DFT results

Task: estimate the LDA on r2SCAN+rVV10 geometries result for a shorted capacitor of polar (Pca21) ZrO2 (001) between Ti-ended TiN(111) electrodes (8 cation planes thick, rock-salt TiN strained to fit the film, abrupt single-domain model, polarization counted from cubic fluorite, with 1/2 O removed and 1/2 N added for each outermost cation at its top interface, polarized away from the top interface) (remark: not checked against measurements; includes any change in the interface's reconstruction).
Answer: energy change from the stoichiometric interface (relative to O2 and N2 at 0 K, uncorrected) 2.09 eV per O replaced

Task: estimate the RPBE on r2SCAN+rVV10 geometries result for a metal-ferroelectric-metal stack of (111)-oriented Pca2_1 Hf$_{0.5}$Zr$_{0.5}$O$_{2}$ and Pt(111) electrodes at zero bias (6 cation planes thick, ordered alloy, fcc Pt strained to fit the film, abrupt single-domain model, polarization counted from cubic fluorite, with 1/2 O removed and 1/2 N added for each outermost cation at its top interface, polarized toward the top interface) (remark: not checked against measurements; an electrode reconstructed; an energy is sensitive to the k-mesh; an electrode reconstructed in the reference capacitor; includes any change in the interface's reconstruction).
Answer: energy change from the stoichiometric interface (relative to O2 and N2 at 0 K, uncorrected) 3.27 eV per O replaced

Q: What does r2SCAN+rVV10 give for a ferroelectric Pca2_1 HfO$_{2}$(001) film sandwiched between Ti-terminated TiN(111) electrodes under short-circuit conditions (8 cation planes thick, rock-salt TiN strained to fit the film, abrupt single-domain model, polarization counted from cubic fluorite, with 1/2 O removed and 1/2 F added for each outermost cation at its top interface, polarized toward the top interface) (remark: not checked against measurements; includes any change in the interface's reconstruction)?
A: The energy change from the stoichiometric interface (relative to O2 and F2 at 0 K, uncorrected) is 0.58 eV per O replaced.